Calculated properties

Crystal & Symmetry & Case & Functional & Remark & Result \\
\hline
AlMeCl2 adsorbed on Ru(0001), with a quarter layer of O in hcp hollows (2×2) & - & coverage 0.99 per nm², intact & r2SCAN+rVV10 & - & closest bonding distance of adsorbate Cl to surface Ru 2.64 Å; closest bonding distance of adsorbate Al to surface O 1.77 Å; largest change in aluminum-chlorine bond length on adsorption 0.179 Å; largest change in carbon-hydrogen bond length on adsorption 0.002 Å; largest change in aluminum-carbon bond length on adsorption 0.001 Å \\
amorphous TiO$_2$ surface with an OH density of 4.1 nm⁻² & - & reaction [C5H7O2]* + MoO2Cl2 → Cl* + [C5H7O2]MoO2Cl* at a full inhibitor layer of acetylacetone (enol) (bound by Hacac + OH* → C5H7O2* + H2O; 2.0 per nm²), less one molecule per cell,, 1.46 nm² surface unit cell, gas-phase pressure of 10 Pa & transition-state theory on rev-vdW-DF2//r2SCAN+rVV10 & not checked against measurements; one patch of a glass that a learned potential made; with estimated vibrations & log10(k/s⁻¹) from the adsorbed state at 400 °C 4.5 \\
zinc-blende AlP & F-43m & Zn on Al's site, charge -1, no free-carrier scattering, 1e20 defects/cm³ & HSE06 (partly with r2SCAN force constants) + T-matrix and Boltzmann transport & the same calculation in r2SCAN missed its lab check on dopants that give free carriers; the defect's scattering is probably a little low & relative reduction in κ$_{ph}$ (300 K) 47 %; Δ(1/κ) at 300 K 8.4 m K/kW \\
bare W(110) surface & - & full inhibitor layer of (diethylamino)trimethylsilane (bound by SiMe3(NEt2) → SiC7H18N* + ½ H2), 1.48 nm² supercell, coverage of 2.0 molecules/nm² & optB88-vdW//r2SCAN+rVV10 & r2SCAN+rVV10 missed its lab check on layers' densities and losses & layer-averaged reaction energy per molecule -1.12 eV; reaction energy of putting back the most weakly held molecule -1.17 eV \\
bare Cu(111) & - & reaction Ru(EtCp)2 → C14H17Ru* + H* (by C-H scission; Ru(EtCp)2 = bis(ethylcyclopentadienyl)ruthenium) at a full inhibitor layer of 1,3-dimethylimidazol-2-ylidene (bound by IMe → C5H7N2* + ½ H2; 3.4 per nm²), less one molecule per cell,, 1.48 nm² cell, gas at 10 Pa & transition-state theory on rev-vdW-DF2//r2SCAN+rVV10 & not checked against measurements; an unconfirmed saddle; with estimated vibrations & Arrhenius activation energy of the reaction from the adsorbed state at 250 °C 1.60 eV; log10(k/s⁻¹) from the adsorbed state at 250 °C -1.5; log10 of the back-reaction rate constant in s⁻¹ at 250 °C 6.4; log10 of the reactive uptake coefficient at 250 °C -13.8 \\
Cl-terminated Si(001)-(2×1) & - & reaction SiH4(g) + Cl* → H* + SiH3Cl(g) (exchange with a surface group; the two bonds swap partners) at a surface Si atom, 2.36 nm² surface cell & ωB97M-V//r2SCAN+rVV10 & not checked against measurements; includes a rearrangement after desorption & desorption energy E$_{des}$ (gaseous product) 0.07 eV \\
HfRhGe & Pnma & relaxed using the r2SCAN functional, b the shortest axis and c the longest & r2SCAN with spin–orbit coupling + Boltzmann transport with a constant mean free path & the same calculation in r2SCAN missed its lab check & 1/(e·abs(mean R$_H$)) at 295 K 7.63 ×10²² cm⁻³; Hall mobility at 295 K normalized to a 1 nm mean free path 0.474 cm² V⁻¹ s⁻¹ \\
In-Ga-O in the amorphous phase (In:Ga at. ratio 3:1) & - & O atom (bonded to 4 In; 2.38 Å from the defect) at an O vacancy (charge +2; the missing O was bonded to 4 In; nearest metals In at 2.3 Å, In at 2.3 Å, In at 2.5 Å, In at 3.0 Å and In at 3.2 Å) & r²SCAN & not checked against measurements; a learned potential made the glass; includes a lasting rearrangement of the glass; without the cell's charged background, about 0.2 eV higher per unit of positive charge; with the core hole its sign may differ & ΔE$_B$(O 1s, initial state) with respect to the pristine-film O average 0.73 eV; ΔE$_B$(O 1s, initial state) with respect to the same site in the defect-free cell 0.55 eV \\
t-Hf$_{0.25}$Zr$_{0.75}$O$_2$:Sc (P42/nmc) with 6.25% Sc on the cation sublattice and 1.56% charge-compensating V_O on the O sublattice & - & stress-free, Zr$_{23}$Hf$_7$Sc$_2$O$_{63}$ SQS supercell, one configuration & r2SCAN+rVV10 & not checked against measurements & Hill average of the bulk modulus, K$_H$ 193 GPa; shear modulus (Voigt–Reuss–Hill average) 73 GPa \\
amorphous HfO$_2$ surface with an OH density of 6.7 nm⁻² & - & reaction O-H* + HfCp2Me2 → O-Hf(C5H5)2Me* + CH4 (HfCp2Me2 = bis(cyclopentadienyl)dimethylhafnium) at a full inhibitor layer of trimethoxy(propyl)silane (bound by Si(nPr)(OMe)3 + H* → SiC5H13O2* + CH4O; 2.5 per nm²), less one molecule per cell,, 1.19 nm² supercell & rev-vdW-DF2//r2SCAN+rVV10 & not checked against measurements; one patch of a glass that a learned potential made & apparent barrier (transition state vs. separated reactants) 0.56 eV; barrier height measured from the adsorbed state 1.48 eV; TS energy on the inhibited surface relative to that on the uninhibited surface, each at its best site 0.83 eV; ΔE$_r$ for forming the adsorbed products from the non-interacting reactants -1.40 eV; reaction energy between isolated reactants and isolated products -1.59 eV \\
Si–N bond rupture upon NH$_3$ attack on the silicon nitride model compound Si(OH)$_3$-NHSiH$_3$ in aqueous media & - & plus 3 explicit H2O, etchant conc. 1 M, proceeding associatively & DLPNO-CCSD(T)/CBS//B3LYP-D4 plus ωB97M-V/SMD solvation & this method missed its lab check & Gibbs free energy change for forming the third intermediate (adduct) from the isolated reactants at 25 °C 54.4 kJ mol⁻¹; relative Gibbs energy of TS4 (Si-N bond breaking, 25 °C, separated reactants set to zero) 78.2 kJ mol⁻¹; Gibbs free energy change from the separated reactants to the product complex at 25 °C 37.7 kJ mol⁻¹ \\
amorphous 1:3:2 indium-gallium-zinc oxide & - & Zn atom (bonded to 4 O at 1.95 to 2.02 Å), quenched sample no. 5, free of defects & r²SCAN & such values missed their lab check; a learned potential made the glass & QCC C_Q for Zn-67 24.5 MHz; η$_Q$ 0.44 \\